DFT results

compound	symmetry	theory	static dielectric constant
CdB2O4	Cccm	r2SCAN meta-GGA	10.2
CaLaAsTe	R3m, rhombohedral	r2SCAN meta-GGA	17.7